First-principles data

Task: estimate the HSE06 ΔSCF on r2SCAN geometries result for a gallium-site vacancy next to magnesium substituting for gallium in gallium arsenide (charge -2, atom: Mg with 4 As at 2.55 to 2.73 Å, part of the defect) (remark: such values missed their lab check, which had only other elements; one k-point can split like atoms by about 0.3 eV; the frozen core may make Mg's shifts 10 to 20% too large).
Answer: Mg 2p core-level binding energy shift relative to substitutional Mg on the Ga site in charge state -1 0.47 eV